Computed values

La2 Mg1 Pt3 Sn4 [P-4m2, #115] was studied in r²SCAN, where its average QTAIM charge of La equals 1.60 e, its average QTAIM charge of Mg equals 1.53 e, its average QTAIM charge of Pt equals -1.52 e and its average QTAIM charge of Sn equals -0.04 e.
Within r2SCAN+rVV10, Co2VTe3 [P21/m] is found to have an avg. Bader vol. (Co) of 12.8 Å^3, an avg. Bader vol. (V) of 11.0 Å^3 and an avg. Bader vol. (Te) of 32.3 Å^3.
Cs2RbOsO4 [C2] was studied in r²SCAN, where its ΔE_f equals -1.49 eV per atom.
CuNb2Te4 [Pm] was studied in r²SCAN, where its avg. Bader vol. (Cu) equals 16.5 Å^3, its avg. Bader vol. (Nb) equals 15.9 Å^3 and its avg. Bader vol. (Te) equals 31.6 Å^3.
Within r2SCAN+U, Cr1 Ni5 O24 P6 [R3, #146] is found to have a maximum integrated spin magnetization within an atomic sphere of 1.82 μB.
Within r²SCAN, Al3 Ca2 [Fdd2, #43] is found to have an electronic density of states at the Fermi level N(E_F) of 0.46 per eV per atom.
Within r²SCAN, Br2 F4 K2 Tc1 [C2/m, #12] is found to have an effective hole mass parallel to b of 5.0 m0.
Ag3 Al4 Ba2 Mg1 [P-4m2, #115] was studied in r²SCAN, where its number of 5p electrons per barium atom in filled states equals 6.0, its centroid of the occupied Ba 5p PDOS (E_F = 0) equals -13.37 eV, its number of 4d electrons per silver atom in filled states equals 9.8, its centroid of the occupied Ag 4d PDOS (E_F = 0) equals -5.17 eV, its number of 3p electrons per aluminum atom in filled states equals 2.7 and its centroid of the occupied Al 3p PDOS (E_F = 0) equals -1.91 eV.
Co1 La1 P2 Rh1 [I-4m2, #119] was studied in r²SCAN, where its magnitude of e²qQ/h at the Co site equals 5.50 MHz, its highest NQR transition frequency for Co equals 1.18 MHz, its principal component of the electric field gradient at the rhodium site equals 0.86 ×10²¹ V/m², its EFG asymmetry (Rh) equals 0.30, its principal component of the electric field gradient at the phosphorus site equals 1.06 ×10²¹ V/m² and its EFG asymmetry (P) equals 0.45.
Within r²SCAN, NbCoB2 [Pnma] is found to have a σ_abs/V for a small spherical nanoparticle in water at λ = 400–700 nm of 13 μm²/μm³ and a σ_abs/V for a small spherical nanoparticle in water at λ = 700–1350 nm of 4.5 μm²/μm³.
Co1 Ga3 Si2 Y3 [P-62m, #189] was studied in r²SCAN, where its number of 4d electrons per yttrium atom in filled states equals 2.2, its centroid of the occupied Y 4d PDOS (E_F = 0) equals -2.77 eV, its number of 3d electrons per cobalt atom in filled states equals 7.9, its centroid of the occupied Co 3d PDOS (E_F = 0) equals -1.74 eV, its number of 4s electrons per gallium atom in filled states equals 1.1 and its centroid of the occupied Ga 4s PDOS (E_F = 0) equals -7.02 eV.
La4RhSb [C2/c] was studied in r²SCAN, where its closest La–Rh contact distance equals 2.79 Å, its closest La–Sb contact distance equals 3.33 Å and its smallest lanthanum–lanthanum separation d_min equals 3.34 Å.
P4 Ru6 Zr1 [P-6m2, #187] was studied in r²SCAN, where its N_4d(E_F) of Zr in states/(eV·Zr atom) equals 0.18, its N_4d(E_F) of Ru in states/(eV·Ru atom) equals 0.51 and its N_3p(E_F) of P in states/(eV·P atom) equals 0.11.
Li2SrPaF8 [I-4] was studied in HSE, where its calculated E_g equals 3.37 eV.
Mn2 Nb3 O12 V1 [Pc, #7] was studied in HSE, where its calculated direct gap E_g^dir equals 2.29 eV.
SrNb4O6 [P4/mmm] was studied in r²SCAN, where its number of 4d electrons per niobium atom in filled states equals 3.4, its centroid of the occupied Nb 4d PDOS (E_F = 0) equals -3.74 eV, its number of 2p electrons per oxygen atom in filled states equals 4.9 and its centroid of the occupied O 2p PDOS (E_F = 0) equals -5.96 eV.